DFT results

## TiRuCuSn (I-4m2, No. 119), at the lattice parameters of TiRuIrSn
LDA (VWN) results
D(E) averaged from about 0.2 eV below to about 0.2 eV above E_F: 1.026 states/eV per atom
mean Fermi velocity ⟨v_F⟩: 1.731 10⁵ m/s

## BaN2 (C2/c, No. 15)
PBEsol+SOC results
D(E) averaged from about 0.2 eV below to about 0.2 eV above E_F: 0.480 states/eV per atom

## Heusler HfCo2Ga, -3% axial strain in the [111] direction
DFT (r2SCAN) results
D(E) averaged from about 0.2 eV below to about 0.2 eV above E_F: 0.323 states/eV per atom
mean Fermi velocity ⟨v_F⟩: 4.443 10⁵ m/s
spin polarization near E_F: 79.93 %
maximum site-projected spin moment: 0.754 μ_B
E_strain: 10.98 meV/atom
axial stress under uniaxial loading (tensile positive): -9.166 GPa

## Cu2HfP2 (P-3m1, No. 164), pressure: 2 GPa
r2SCAN-L results
D(E) averaged from about 0.2 eV below to about 0.2 eV above E_F: 0.107 states/eV per atom

## trigonal BaSi2 (P-3m1, No. 164), +5.4% shear deformation between [0001] and [1-100]
DFT (LDA) results
D(E) averaged from about 0.2 eV below to about 0.2 eV above E_F: 0.375 states/eV per atom
mean Fermi velocity ⟨v_F⟩: 5.729 10⁵ m/s
E_strain: 12.02 meV/atom
shear component of the stress tensor: 2.952 GPa

## InBNAs (R3m, No. 160), +3% shear deformation between [1-100] and [0001]
OFR2 results
D(E) averaged from about 0.2 eV below to about 0.2 eV above E_F: 0.035 states/eV per atom
E_strain: 1.892 meV/atom
shear component of the stress tensor: 1.319 GPa

## Lu2SbTe (R3m, No. 160)
hybrid DFT (HSE06) results
D(E) averaged from about 0.2 eV below to about 0.2 eV above E_F: 0.494 states/eV per atom
mean Fermi velocity ⟨v_F⟩: 4.215 10⁵ m/s

## TaTi3Si4 (Pm)
rMS-RPBEl results
D(E) averaged from about 0.2 eV below to about 0.2 eV above E_F: 0.480 states/eV per atom

## CuGa2Te4 (P-42m, No. 111)
DFT (r2SCAN) results
D(E) averaged from about 0.2 eV below to about 0.2 eV above E_F: 0.492 states/eV per atom

## HfB (Cmcm)
r2SCAN-L results
D(E) averaged from about 0.2 eV below to about 0.2 eV above E_F: 0.441 states/eV per atom
mean Fermi velocity ⟨v_F⟩: 4.875 10⁵ m/s

## cubic Mn2RuSn (F-43m, No. 216)
LDA (VWN) results
D(E) averaged from about 0.2 eV below to about 0.2 eV above E_F: 1.361 states/eV per atom
mean Fermi velocity ⟨v_F⟩: 1.595 10⁵ m/s
spin polarization near E_F: -37.03 %
maximum site-projected spin moment: 3.227 μ_B

## Ca2Ga2In (Immm, No. 71)
DFT (PBEsol) results
D(E) averaged from about 0.2 eV below to about 0.2 eV above E_F: 0.632 states/eV per atom
modulus of rigidity (Hill average): 27.15 GPa
Hill-averaged Young's modulus: 67.94 GPa
Drude ħω_p (rms average over x, y and z): 5.221 eV
orientation-averaged ρλ product: 13.71 10⁻¹⁶ Ω m²
Poisson's ratio from the Hill-averaged bulk and shear moduli: 0.251

## Hf2Mn3Fe (R-3m, No. 166), uniaxial [0001] strain of +2%, laterally clamped
OFR2 results
D(E) averaged from about 0.2 eV below to about 0.2 eV above E_F: 0.799 states/eV per atom
spin polarization near E_F: 23.17 %
maximum site-projected spin moment: 1.774 μ_B

## Co4HfNbSi4 (Cmmm)
HSE12s results
D(E) averaged from about 0.2 eV below to about 0.2 eV above E_F: 0.298 states/eV per atom

## Ni5SbTe2 (I4/mmm, No. 139), pressure: 8 GPa
TM results
D(E) averaged from about 0.2 eV below to about 0.2 eV above E_F: 0.675 states/eV per atom

## AuCu5Al2 (I4/mmm, No. 139)
r2SCAN+SOC results
D(E) averaged from about 0.2 eV below to about 0.2 eV above E_F: 0.298 states/eV per atom

## MgZrAuAg (F-43m, No. 216)
mBEEF results
D(E) averaged from about 0.2 eV below to about 0.2 eV above E_F: 0.437 states/eV per atom
mean Fermi velocity ⟨v_F⟩: 5.325 10⁵ m/s

## TiRhPtAl (I-4m2, No. 119), at the lattice parameters of TiCoPtAl
DFT (PBEsol) results
remark: doubtful: the average over energy may be far from the value at the Fermi level itself, and can even change the other way
D(E) averaged from about 0.2 eV below to about 0.2 eV above E_F: 0.453 states/eV per atom

## CaCo2SiSb (I4mm, No. 107)
DFT (r2SCAN) results
D(E) averaged from about 0.2 eV below to about 0.2 eV above E_F: 0.538 states/eV per atom

## Zr2Si (I4/mcm, No. 140), at the lattice parameters of Zr2Ge
HISS results
D(E) averaged from about 0.2 eV below to about 0.2 eV above E_F: 0.370 states/eV per atom

## SrAgSi (P63/mmc), on the lattice of SrCuSi
LDA+SOC results
remark: doubtful: the average over energy may be far from the value at the Fermi level itself, and can even change the other way
D(E) averaged from about 0.2 eV below to about 0.2 eV above E_F: 0.537 states/eV per atom

## RuCo2Ga (Fm-3m)
r2SCAN+SOC results
D(E) averaged from about 0.2 eV below to about 0.2 eV above E_F: 0.283 states/eV per atom
maximum site-projected spin moment: 1.699 μ_B
maximum absolute local orbital moment: 0.055 μ_B

## Ti2CO (R3m, No. 160)
WC results
D(E) averaged from about 0.2 eV below to about 0.2 eV above E_F: 0.213 states/eV per atom
mean Fermi velocity ⟨v_F⟩: 2.795 10⁵ m/s

## Rh2CdHg3 (Cmmm), +1.5% uniaxial strain along [010]
SCAN results
D(E) averaged from about 0.2 eV below to about 0.2 eV above E_F: 0.367 states/eV per atom